We ran HSE06 with spin-orbit coupling where it matters on ScGa2RhO6 (P21/m) (carriers: electrons) and found that its electron effective mass is 1.31 m_e. We ran r2SCAN, without spin-orbit coupling, over all directions on LiMgZnAlS$_{4}$ (Pc) and found that its electron effective mass is 0.30 m_e. We ran HSE06 with spin-orbit coupling where it matters, over all directions on Fe11Ti(PO4)8 (P-1) (carriers: electrons) (remark: without spin-orbit coupling) and found that its electron effective mass is 23.06 m_e. When γ-magnesium orthosilicate is calculated with r2SCAN, without spin-orbit coupling, over all directions, the electron effective mass is 0.41 m_e. We ran HSE06 with spin-orbit coupling where it matters, over all directions on SrGa12O19 (P63/mmc) and found that its electron effective mass is 0.29 m_e. We ran HSE06 with spin-orbit coupling where it matters, over all directions on BeSi$_{4}$O$_{9}$ (P4$_{2}$) and found that its electron effective mass is 0.53 m_e. When NaPrO$_{2}$ (I4$_{1}$/amd) is calculated with r2SCAN+rVV10, the electron effective mass is 0.42 m_e. We ran r²SCAN on 6H-SiC (P63mc) and found that its electron effective mass is 0.50 m_e. As measured, it has an electron mass of 0.69 m_e (6H). We ran HSE06 with spin-orbit coupling where it matters, over all directions on ordered Mg$_{0.6}$Zn$_{0.4}$O (I4/mmm) and found that its electron effective mass is 0.35 m_e. We ran r2SCAN+rVV10 on Pb$_{3}$Zr$_{2}$TiO$_{9}$ (P3m1) and found that its electron effective mass is 1.86 m_e. When GaS$_{2}$ (P$\bar{1}$) is calculated with r2SCAN+rVV10, without spin-orbit coupling, over all directions, the electron effective mass is 0.43 m_e. We ran r2SCAN+rVV10 on SrPr$_{2}$Sc$_{2}$O$_{7}$ (P2$_{1}$) and found that its electron effective mass is 1.77 m_e. When LiDyO2 (Pnma) is calculated with r2SCAN+rVV10, the electron effective mass is 0.97 m_e. We ran r2SCAN, without spin-orbit coupling, over all directions on Cu$_{18}$MnIn$_{9}$Ga$_{7}$HfO$_{36}$ (P3m1) and found that its electron effective mass is 0.52 m_e. When clinopyroxene magnesium metagermanate is calculated with r2SCAN+rVV10, without spin-orbit coupling, over all directions, the electron effective mass is 0.39 m_e. When tetracalcium trialuminate (I$\bar{4}$3m) is calculated with r²SCAN, the electron effective mass is 0.48 m_e. We ran r2SCAN+rVV10 on B1 aluminum nitride and found that its electron effective mass is 0.43 m_e. When RbGaSe$_{2}$ (C2/c) is calculated with r2SCAN+rVV10, without spin-orbit coupling, over all directions, the electron effective mass is 0.90 m_e. We ran r2SCAN, without spin-orbit coupling, over all directions on Mg$_{9}$Zn$_{2}$GaSe$_{12}$ (Cm) and found that its electron effective mass is 0.56 m_e. We ran r2SCAN, without spin-orbit coupling on ZnBeGe$_{2}$N$_{4}$ (Pmn2$_{1}$) and found that its electron effective mass is 0.27 m_e. When Cd(OH)F (Pnma) is calculated with r2SCAN+rVV10, without spin-orbit coupling, over all directions, the electron effective mass is 0.40 m_e. When Zn5BeGa2Al10O24 (C2) (carriers: electrons) is calculated with HSE06 with spin-orbit coupling where it matters, over all directions, the electron effective mass is 0.41 m_e. When BiTiSbO$_{6}$ (P312) is calculated with r2SCAN+rVV10, the electron effective mass is 1.01 m_e. We ran HSE06 with spin-orbit coupling where it matters, over all directions on Sr$_{2}$(AsO$_{4}$)Cl (Cmce) and found that its electron effective mass is 0.45 m_e.